Cu (Fm-3m, No. 225), (111) cleavage through a layer of substitutional Pd on Cu sites, Pd areal density 4.52 nm⁻², i.e. 1 per 4 in-plane primitive cells, uncharged cell, interlayer spacing 2.06 Å at the cut | r2SCAN meta-GGA (remark: this method missed its lab check) | relaxed ΔW_sep per Pd atom (bulk-to-surface E_seg, negative if embrittling): -0.14 eV | relative change in relaxed work of separation with respect to the pure crystal: -3.3 %
Fe (Im-3m, No. 229), (110) cleavage through a layer of substitutional Pd on Fe sites, Pd areal density 4.55 nm⁻², i.e. 1 per 4 in-plane primitive cells, uncharged cell, interlayer spacing 1.97 Å at the cut | r2SCAN on rescaled PBEsol geometries (remark: the same calculation in PBEsol missed its lab check) | relaxed ΔW_sep per Pd atom (bulk-to-surface E_seg, negative if embrittling): -0.65 eV | relative change in relaxed work of separation with respect to the pure crystal: -8.9 %